DFT results

- two-dimensional SnSe monolayer with the SnS-type lattice, at +4% strain along the armchair axis with the other axis held, in a form with the polar displacement turned along the zigzag axis, on the polar form's lattice: DFT (r2SCAN) (remark: not checked against measurements) energy referenced to the polar state 266.14 meV per 4-atom cell
- Ir on Pt's site beside a vacancy of S in free-standing monolayer 1T-PtS2: rev-vdW-DF2 (remark: a lower bound, as the guest's own compounds aren't counted; not checked against measurements) formation energy of the neutral defect under Pt-rich conditions, with μ_Ir referenced to fcc Ir 1.87 eV, formation energy of the neutral defect under S-rich conditions, with μ_Ir referenced to fcc Ir 1.38 eV
- lanthanum-doped ZrO2 in the polar Pca2_1 phase, La on 6.25% of cation sites with compensating V_O on 1.56% of O sites, single-domain (111) epitaxial film at +1% in-plane biaxial strain, single Zr30La2O63 SQS, 1 ∥ long axis, 3 ∥ polarization defined relative to the fluorite phase: DFT-PBEsol (remark: not checked against measurements) C11 303 GPa, C22 338 GPa, C33 339 GPa, C23 114 GPa, C13 94 GPa, C12 117 GPa
- bare Si(100), with buckled dimers (p(2×2)), N atom (in C8H24N4Ta; bonded to 2 C and Ta; one of 3 alike) of reacted Ta(NMe2)5 (split into C6H18N3Ta (on Si) and 2 × C2H6N (on Si)), coverage 0.85 per nm²: PBEsol ΔSCF on r²SCAN+rVV10 geometries (remark: its lab check passed, but had no case like this; other products may be lower) N 1s BE (vs. E_vac of the adsorbate-free surface, one-point calibration to experiment) 404.39 eV
- V_O in a-InGaZnO4 (cooling rate 3 K/ps), 168-atom model no. 7, E_F = E_CBM, chemical potential from ½O2: HISS (remark: a learned potential made the glass; not checked against measurements) formation energy E^f[X^q] of the lowest-energy site, q = +2 3.59 eV, formation energy E^f[X^q] of the lowest-energy site, q = 0 2.68 eV
- cubic iridium (Ir) (No. 225), interstitial-substitutional C-O pair, with O replacing Ir and displaced from the ideal lattice site,, 108-site cell, pair separation 5.16 Å, no common host neighbours, C with 6 and O with 3 Ir neighbours: DFT (r2SCAN) (remark: not checked against measurements; may include binding to the vacancy beside O; the interaction reaches far, so further shells and periodic images may matter) binding energy E_b (positive values indicate an attractive interaction) 0.117 eV
- H_O in a-InZnO (In:Zn = 1:5), q = -1, H bound to 3 Zn at 1.56/1.93/2.07 Å, closest H···O contact 2.34 Å: DFT (r2SCAN) (remark: a learned potential made the glass; this method's wavenumbers just missed their lab check) highest harmonic vibrational frequency of H 1814 cm-1, H Bader charge -0.43 e
- initially bare Ag(111), after adsorbing 10.4 Cl per nm², removal of one surface atom as AgCl(g), 0.86 nm² cell: rev-vdW-DF2//r²SCAN+rVV10 (remark: not checked against measurements; a rebuilt layer, which a real surface needn't reach; an upper bound) removal energy at the easiest site found, with any ligands taken from the surface 1.89 eV
- planar-constrained hexagonal h-GaN with 25% of the cations replaced by Sc, wz (0001) in-plane lattice, ε_∥ = -3%, 1 SQS, Ga36Sc12N48: r²SCAN+rVV10 (remark: not checked against measurements) lattice parameter a 3.169 Å, cell parameter c 5.492 Å
- coherent interface of Ir(111) with Ru(0001), surface cell ratio 1:1, misorientation 0°, Ru strain ε1 = 0.5%, ε2 = 0.5%: DFT-PBEsol (remark: not checked against measurements; an idealized interface) work of cleaving inside the Ir, leaving its interfacial layer attached 5.09 J m-2
- hydroxylated (0001) surface of α-Al2O3 at a bridging OH coverage of 15.3 nm⁻², band of the bend of OH bonded to two Al (the 4th highest in wavenumber of 4 such; 4 modes per cell) at the reacting site before the step O-H* + O-MoF5* → (O)2MoF4* + HF (earlier: MoF6 binds at O-H and loses F as HF), slab model with a cell area of 1.4 nm²: DFT-PBEsol (remark: not checked against measurements; less sure, as it couples to atoms that were held) per-cell infrared absorption intensity for light polarized normal to the surface 22 km/mol
- HF-aided aqueous reaction of water with the SiGe model cluster Ge(SiH3)(OH)2-SiH3 that breaks the Ge–Si bond, extra explicit H2O: 3, etchant: 1 mol/L, pathway: direct, no adduct: r²SCAN-D4/SMD//B3LYP-D4 (remark: this method missed its lab check; the change with temperature is unreliable; ωB97M-V's barriers for Ge and SiGe are far above those from measured etch rates) per-bond log10 TST rate (rate in s⁻¹) for 1 M etchant at T = 80 °C -11.1
- SiBCN glass (H atomic fraction 8%, model stoichiometry Si28B24N54C8H10), reaction Si-C + NH3 → Si-NH2 + H-C of one molecule with one Si-C bond, molecule alongside but not yet reacted, at one 1.93 Å bond between the attacked Si (bonded to 3 N, 1 C) and the leaving C (bonded to 2 B, 2 Si, at 95°, 112° and 129° to the bond), selected for its low transition state: r²SCAN+rVV10 (remark: the glass is a bond-switching model) distance of the departing carbon atom from the attacked silicon atom 2.00 Å, distance between the attacked Si and the N of the molecule 1.96 Å, internuclear distance r from the transferred H to the N of the attacking molecule 1.03 Å, C···H distance (leaving atom to transferred atom) 2.91 Å
- hexagonal Ti2AlC (No. 194), O interstitial migration: PBEsol on rescaled r²SCAN geometries (remark: not checked against measurements; reaching this path from the most stable site may cost more) classical (001) in-plane migration barrier (no ZPE) 1.27 eV, migration energy E_m within the (001) plane including r2SCAN ZPE 1.25 eV
- amorphous mixed oxide of indium, gallium and zinc in the atomic proportions 1:2:1, O atom (bonded to 2 In, 1 Ga and 1 Zn at 1.96 to 2.16 Å), undefected host, quenched structure no. 2: r²SCAN with semicore states (remark: such values missed their lab check; a learned potential made the glass) electric quadrupole coupling constant C_Q of the O-17 nucleus 1.73 MHz
- amorphous mixed oxide of indium, gallium and zinc in the atomic proportions 2:1:3, O atom (of a hydroxyl; neighbours Zn at 1.97 Å (which has 4 O), Ga at 2.18 Å (5 O), In at 2.26 Å (6 O); H at 1.009 Å; 1.01 Å from the defect) at interstitial H (charge -1; as a hydroxyl; nearest metals Ga at 2.4 Å, Zn at 2.5 Å, Zn at 2.5 Å, In at 2.5 Å and Zn at 2.6 Å): DFT (r2SCAN) (remark: not checked against measurements; a learned potential made the glass; it may ionize in a larger cell; metals trap two of the electrons, and in HSE06 such forms are almost never as stable as charge +1; includes a lasting rearrangement of the glass; without the cell's charged background, about 0.2 eV higher per unit of positive charge; with the core hole its sign may differ) initial-state O 1s core-level shift (CLS) from the mean O binding energy in the defect-free film 0.37 eV, O 1s binding energy shift in the initial-state approximation, relative to the same atom without the defect 0.89 eV